Computed values

At the GGA-PBEsol level, the band of the Si-O stretch of OH bonded to Si (mixed with the bend of OH bonded to Si; motion of the slab's own bonds; the highest in wavenumber of 3 such; one mode per cell) at the reacting site after the step O-H* + SiMe3Cl → O-SiMe3* + HCl on amorphous SiO2 with 4.1 OH per nm² (1.5 nm² cell) (remark: not checked against measurements; one small patch, and a learned potential made the glass; the product may have lower forms; rough, from few k-points) shows an absolute IR intensity A per cell (E ∥ surface, both directions summed) of 5.3 km/mol.